When Br4KV (space group P-1) is calculated with r2SCAN+U+rVV10, the effective mass of electrons in the layer plane is 10 m_0, the electron effective mass for density of states calculations is 7.3 m_0, the effective density of states in the conduction band at room temperature is 5e+20 cm⁻³, the CB1–CB2 separation within the CBM spin channel is 0.86 eV, the energy separation to the opposite-spin conduction band minimum is 1.29 eV and the hole effective mass is 3.0 m_0. When Au2Cl2S (space group P-1) is calculated with r2SCAN+rVV10, the effective mass of electrons in the layer plane is 0.64 m_0, the electron effective mass for density of states calculations is 1.2 m_0, the effective density of states in the conduction band at room temperature is 3.4e+19 cm⁻³, the energy offset of the second conduction band from the first is 0.36 eV, the hole effective mass is 0.68 m_0 and the effective mass of holes within the layers is 0.52 m_0. When AuS (space group C2/m) is calculated with r2SCAN+rVV10, the effective mass of electrons in the layer plane is 0.29 m_0, the electron effective mass for density of states calculations is 1.1 m_0, the effective density of states in the conduction band at room temperature is 2.7e+19 cm⁻³, the energy offset of the second conduction band from the first is 3.26 eV, the hole effective mass is 0.71 m_0 and the effective mass of holes within the layers is 0.86 m_0. We ran r2SCAN+U+rVV10 on V3SBr6Cl (space group Cm) and found that its effective mass of electrons in the layer plane is 14 m_0, its electron effective mass for density of states calculations is 9.1 m_0, its effective density of states in the conduction band at room temperature is 6.8e+20 cm⁻³, its CB1–CB2 separation within the CBM spin channel is 0.01 eV, its energy separation to the opposite-spin conduction band minimum is 1.05 eV and its hole effective mass is 6.1 m_0. When SSeSn (space group C2/m) is calculated with r2SCAN+rVV10, the effective mass of electrons in the layer plane is 0.32 m_0, the electron effective mass for density of states calculations is 0.50 m_0, the effective density of states in the conduction band at room temperature is 8.8e+18 cm⁻³, the energy offset of the second conduction band from the first is 0.65 eV, the hole effective mass is 0.63 m_0 and the effective mass of holes within the layers is 0.46 m_0. When YSbBr6 (space group C2) is calculated with r2SCAN+rVV10, the effective mass of electrons in the layer plane is 2.4 m_0, the electron effective mass for density of states calculations is 3.5 m_0, the effective density of states in the conduction band at room temperature is 1.6e+20 cm⁻³, the energy offset of the second conduction band from the first is 0.03 eV, the hole effective mass is 2.0 m_0 and the effective mass of holes within the layers is 2.1 m_0. We ran r2SCAN+rVV10 on Pb3CuO4 (space group Cmcm) and found that its effective mass of electrons in the layer plane is 0.99 m_0, its electron effective mass for density of states calculations is 1.9 m_0, its effective density of states in the conduction band at room temperature is 6.7e+19 cm⁻³, its CB1–CB2 separation within the CBM spin channel is 0.02 eV, its hole effective mass is 0.97 m_0 and its effective mass of holes within the layers is 0.65 m_0. When GeI4V (space group C2/m) is calculated with r2SCAN+U+rVV10, the effective mass of electrons in the layer plane is 0.34 m_0, the electron effective mass for density of states calculations is 0.61 m_0, the effective density of states in the conduction band at room temperature is 1.2e+19 cm⁻³, the CB1–CB2 separation within the CBM spin channel is 0.27 eV, the energy separation to the opposite-spin conduction band minimum is 0.02 eV and the hole effective mass is 1.8 m_0. We ran r2SCAN+rVV10 on C10H8CoN2S2 (space group C2/c) and found that its effective mass of electrons in the layer plane is 40 m_0, its electron effective mass for density of states calculations is 16 m_0, its effective density of states in the conduction band at room temperature is 1.6e+21 cm⁻³, its CB1–CB2 separation within the CBM spin channel is 0.00 eV, its hole effective mass is 11 m_0 and its effective mass of holes within the layers is 8.0 m_0. When InOAt (space group Pmmn) is calculated with r2SCAN+rVV10, the effective mass of electrons in the layer plane is 0.14 m_0, the electron effective mass for density of states calculations is 0.14 m_0, the effective density of states in the conduction band at room temperature is 1.4e+18 cm⁻³, the energy offset of the second conduction band from the first is 2.29 eV, the hole effective mass is 0.72 m_0 and the effective mass of holes within the layers is 0.48 m_0. When TaNbS4 (space group Pm) is calculated with r2SCAN+rVV10, the effective mass of electrons in the layer plane is 1.6 m_0, the electron effective mass for density of states calculations is 6.3 m_0, the effective density of states in the conduction band at room temperature is 4e+20 cm⁻³, the CB1–CB2 separation within the CBM spin channel is 0.06 eV, the hole effective mass is 2.3 m_0 and the effective mass of holes within the layers is 1.8 m_0. We ran r2SCAN+rVV10 on LiO4PbV (space group P21/m) and found that its effective mass of electrons in the layer plane is 2.1 m_0, its electron effective mass for density of states calculations is 2.8 m_0, its effective density of states in the conduction band at room temperature is 1.2e+20 cm⁻³, its energy offset of the second conduction band from the first is 0.09 eV, its hole effective mass is 3.3 m_0 and its effective mass of holes within the layers is 4.5 m_0. We ran r2SCAN+U+rVV10 on AgBr5FeLi (space group C2/c) and found that its effective mass of electrons in the layer plane is 38 m_0, its electron effective mass for density of states calculations is 20 m_0, its effective density of states in the conduction band at room temperature is 2.3e+21 cm⁻³, its CB1–CB2 separation within the CBM spin channel is 0.00 eV, its hole effective mass is 4.0 m_0 and its effective mass of holes within the layers is 5.3 m_0. When Sn(SO4)2·2H2O (space group P21/c) is calculated with r2SCAN+rVV10, the effective mass of electrons in the layer plane is 0.85 m_0, the electron effective mass for density of states calculations is 0.84 m_0, the effective density of states in the conduction band at room temperature is 1.9e+19 cm⁻³, the energy offset of the second conduction band from the first is 0.75 eV, the hole effective mass is 7.4 m_0 and the effective mass of holes within the layers is 6.0 m_0. When Br8Cd3Cu (space group C2/m) is calculated with r2SCAN+rVV10, the effective mass of electrons in the layer plane is 46 m_0, the electron effective mass for density of states calculations is 16 m_0, the effective density of states in the conduction band at room temperature is 1.6e+21 cm⁻³, the CB1–CB2 separation within the CBM spin channel is 2.21 eV, the hole effective mass is 3.4 m_0 and the effective mass of holes within the layers is 3.3 m_0. We ran r2SCAN+rVV10 on IrBr3 (space group C2/m) and found that its effective mass of electrons in the layer plane is 1.9 m_0, its electron effective mass for density of states calculations is 2.4 m_0, its effective density of states in the conduction band at room temperature is 9.2e+19 cm⁻³, its energy offset of the second conduction band from the first is 0.07 eV, its hole effective mass is 1.6 m_0 and its effective mass of holes within the layers is 1.3 m_0.